Computed values

| compound | symmetry | system | theory | remark | result |
|---|---|---|---|---|---|
| zircon-type HfSiO4 | - | Si_Hf-V_Hf pair | DFT-HSE06 | Si_Hf–v_Hf(-4) may not be converged; v_Hf(-4) may not be converged | binding energy (positive if they attract) (Fermi level at mid-gap) 3.28 eV; binding energy (positive if they attract) (Fermi level at the conduction band's bottom) -0.61 eV |
| monoclinic ZrO2 | P21/c, no. 14 | Ga_Zr-Sc_Zr pair | DFT-r2SCAN | the host may rearrange around Ga_Zr–Sc_Zr(0) | binding energy (positive if they attract) (Ga_Zr(0) + Sc_Zr(0) → Ga_Zr–Sc_Zr(0)) 1.11 eV |
| ZrHfO4 | Pc, no. 7 | La_Hf-La_Hf pair, long-range-ordered alloy | DFT-HSE06 | the host may rearrange around La_Hf–La_Hf(+2); La_Hf–La_Hf can rearrange into a lower defect; the host may rearrange around La_Hf(+2) | binding energy (positive if they attract) (Fermi level at the host's own trapped hole's level) 0.30 eV |
| sapphire (Al2O3) | - | Y_Al-V_Al pair | DFT-HSE06 | the host may rearrange around Y_Al–v_Al(+3); Y_Al–v_Al can rearrange into a lower defect; v_Al(+3) can rearrange into a lower defect; the host may rearrange around v_Al(+3); v_Al can rearrange into a lower defect | binding energy (positive if they attract) (Fermi level at the valence band's top) 0.52 eV |
| monoclinic HfO2 | P21/c, no. 14 | Sr_Hf-F_i pair | DFT-HSE06 | Sr_Hf–F_i(-1) can rearrange into a lower defect; the host may rearrange around Sr_Hf–F_i(-1); Sr_Hf–F_i can rearrange into a lower defect; the host may rearrange around Sr_Hf(0); F_i can rearrange into a lower defect | binding energy (positive if they attract) (Sr_Hf(0) + F_i(-1) → Sr_Hf–F_i(-1)) 2.42 eV |
| MgO | Fm-3m | N on O's site next to a vacancy of Mg | DFT-HSE06 | N_O–v_Mg(+5) may not be converged; N_O–v_Mg can rearrange into a lower defect; N_O(+4) may not be converged | binding energy (positive if they attract) (Fermi level at the valence band's top) 5.32 eV |
| alpha-SnO | - | Ga_Sn-V_O pair | DFT-HSE06 | - | binding energy (positive if they attract) (Fermi level at the valence band's top) 0.32 eV; binding energy (positive if they attract) (Fermi level at mid-gap) 0.65 eV; binding energy (positive if they attract) (Fermi level at the conduction band's bottom) 0.17 eV; binding energy (positive if they attract) (between neutral defects) 0.42 eV |
| beta-Ga2O3 | C2/m, no. 12 | Ti_Ga-H_i pair | PBE0 | - | binding energy (positive if they attract) (Ti_Ga(+1) + H_i(+1) → Ti_Ga–H_i(+2)) -0.36 eV; binding energy (positive if they attract) (Ti_Ga(0) + H_i(+1) → Ti_Ga–H_i(+1)) 0.03 eV |
| bixbyite In2O3 | - | Al_In-C_O pair | DFT-HSE06 | Al_In–C_O(+6) may not be converged; C_O(+6) may not be converged | binding energy (positive if they attract) (Al_In(0) + C_O(+6) → Al_In–C_O(+6)) 1.26 eV |
| ZrSiO4 | I41/amd | P on Si's site next to Y on Zr's site | DFT-r2SCAN | - | binding energy (positive if they attract) (P_Si(+1) + Y_Zr(-1) → P_Si–Y_Zr(0)) 0.44 eV; binding energy (positive if they attract) (P_Si(-1) + Y_Zr(-1) → P_Si–Y_Zr(-2)) -0.04 eV |
| 3C-SiC | F-43m, no. 216 | Al_Si-B_Si pair | DFT-HSE06 | Al_Si(0) may not be converged | binding energy (positive if they attract) (Fermi level at the valence band's top) 0.40 eV; binding energy (positive if they attract) (between neutral defects) 0.40 eV |
| wurtzite AlN | P63mc | Y on Al's site next to Y on Al's site | DFT-HSE06 | - | binding energy (positive if they attract) (Y_Al(0) + Y_Al(+1) → Y_Al–Y_Al(+1)) -0.08 eV; binding energy (positive if they attract) (Y_Al(0) + Y_Al(0) → Y_Al–Y_Al(0)) -0.14 eV; binding energy (positive if they attract) (Y_Al(0) + Y_Al(0) + e⁻ → Y_Al–Y_Al(-1)) -0.01 eV |
| α-quartz GeO2 | - | Hf_Ge-V_Ge pair | DFT-r2SCAN | Hf_Ge–v_Ge(-4) may not be converged; v_Ge(-4) may not be converged; v_Ge can rearrange into a lower defect | binding energy (positive if they attract) (Hf_Ge(0) + v_Ge(-4) → Hf_Ge–v_Ge(-4)) 1.40 eV |
| Ge | - | B_Ge-Li_i pair | DFT-r2SCAN | - | binding energy (positive if they attract) (B_Ge(-1) + Li_i(+1) → B_Ge–Li_i(0)) 0.30 eV |
| A-La2O3 | - | Ge_La-N_O pair | PBE0 | the host may rearrange around N_O(+1) | binding energy (positive if they attract) (Ge_La(+1) + N_O(+1) → Ge_La–N_O(+2)) 1.12 eV |
| zinc-blende ZnS | F-43m, no. 216 | Al_Zn-V_Zn pair | DFT-r2SCAN | - | binding energy (positive if they attract) (Al_Zn(+1) + v_Zn(-2) → Al_Zn–v_Zn(-1)) 0.95 eV |
| ZnGaInO4 | P2/m, no. 10 | Li_Zn-H_i pair, long-range-ordered alloy | PBE0 | - | binding energy (positive if they attract) (Li_Zn(0) + H_i(+1) → Li_Zn–H_i(+1)) 0.45 eV; binding energy (positive if they attract) (Li_Zn(-1) + H_i(+1) → Li_Zn–H_i(0)) 0.91 eV |
| alpha-quartz SiO2 | P3221, no. 154 | Al_Si-Li_i pair | DFT-HSE06 | - | binding energy (positive if they attract) (Fermi level at the valence band's top) 0.14 eV; binding energy (positive if they attract) (Fermi level at mid-gap) 1.36 eV; binding energy (positive if they attract) (between neutral defects) 7.47 eV |
| GaN | - | P_N-Ga_i pair | DFT-HSE06 | - | binding energy (positive if they attract) (Fermi level at the valence band's top) 0.42 eV; binding energy (positive if they attract) (Fermi level at mid-gap) 0.58 eV; binding energy (positive if they attract) (Fermi level at the conduction band's bottom) 0.63 eV; binding energy (positive if they attract) (between neutral defects) 0.63 eV |
| GaAs | - | N_As-S_As pair | DFT-HSE06 | - | binding energy (positive if they attract) (Fermi level at the valence band's top) 0.00 eV; binding energy (positive if they attract) (Fermi level at mid-gap) 0.00 eV; binding energy (positive if they attract) (between neutral defects) 0.00 eV |
| Si | - | C_Si-Fe_i pair | DFT-r2SCAN | - | binding energy (positive if they attract) (C_Si(0) + Fe_i(+1) → C_Si–Fe_i(+1)) -0.01 eV; binding energy (positive if they attract) (C_Si(0) + Fe_i(0) → C_Si–Fe_i(0)) -0.11 eV |
| sinoite (Si2N2O) | - | C_N-V_N pair | PBE0 | C_N–v_N can rearrange into a lower defect; v_N(0) can rearrange into a lower defect; v_N can rearrange into a lower defect | binding energy (positive if they attract) (C_N(-1) + v_N(0) → C_N–v_N(-1)) 0.45 eV |
| BN | F-43m, no. 216 | Si_B-V_N pair | DFT-r2SCAN | v_N can rearrange into a lower defect | binding energy (positive if they attract) (Si_B(+1) + v_N(+1) → Si_B–v_N(+2)) 0.52 eV; binding energy (positive if they attract) (Si_B(+1) + v_N(0) → Si_B–v_N(+1)) 2.54 eV; binding energy (positive if they attract) (Si_B(+1) + v_N(-1) → Si_B–v_N(0)) 4.48 eV; binding energy (positive if they attract) (Si_B(0) + v_N(-1) → Si_B–v_N(-1)) 6.14 eV; binding energy (positive if they attract) (Si_B(-1) + v_N(-1) → Si_B–v_N(-2)) 7.24 eV |
| zinc-blende SiGe | - | V_Ge-H_i pair, long-range-ordered alloy | DFT-HSE06 | v_Ge–H_i(0) can rearrange into a lower defect; v_Ge(0) can rearrange into a lower defect | binding energy (positive if they attract) (Fermi level at the valence band's top) 1.77 eV; binding energy (positive if they attract) (between neutral defects) 2.57 eV |